DFT results

K3Ag3BiP (No. 160) by LDA (remark: doubtful: it includes the strain energy of another functional's geometry) => enthalpy of mixing ΔH_mix from the R-3m end members K3Ag3Bi2 and K3Ag3P2 15.74 meV per atom